Simulation summary

| Formula | System | Functional | Remark | (+1/0) charge transition level above the Si VBM [eV] |
|---|---|---|---|---|
| a Si vacancy with added H near the interface of SiO2 on Si(001) (model 2) | 2.7 Å into the Si from interface 1 | TASK | one site in one model; one charge is only metastable; the same calculation in HSE06 missed its lab check | -0.22 |